{"compound": "MoV₄", "space_group": "R-3m", "system": "(0001)-oriented surface, 17.4 Å slab", "method": "DFT (LDA)", "work function [eV]": 4.09}
{"compound": "SnY₅S₄", "space_group": "I4/m", "system": "(001)-oriented surface, 11.2 Å slab", "method": "DFT (r2SCAN)", "work function [eV]": 2.90}
{"compound": "Zr₂B", "space_group": "R3m", "system": "(11-20)-oriented surface, 6.3 Å slab", "method": "hybrid DFT (HSE06)", "remark": "doubtful: the cells may differ in a second way, such as a distortion that only some of them made, so their differences needn't come from the stated change", "work function [eV]": 3.17}
{"compound": "Zn₂AuTi", "space_group": "F-43m", "system": "(110)-oriented surface, 4.4 Å slab", "method": "BEEF-vdW", "work function [eV]": 4.52}